Simulation summary

underdense amorphous InGaZnO$_{4}$ of density 5.24 g/cm³, In atom (neighbours O at 2.02, 2.04, 2.12 and 2.13 Å; nearest metal Ga at 3.17 Å; 2.48 Å from the defect) at an O vacancy (charge +2; the missing O was bonded to 1 In, 2 Ga and 1 Zn; nearest metals Ga at 1.9 Å, Ga at 2.0 Å, Zn at 2.1 Å, In at 2.5 Å and Zn at 3.7 Å) by r²SCAN ΔSCF (remark: not checked against measurements; a learned potential made the glass; includes a lasting rearrangement of the glass; without the cell's charged background, about 0.2 eV higher per unit of positive charge) → core-level In 3d binding-energy shift (relative to its element's mean in the defect-free film) 0.57 eV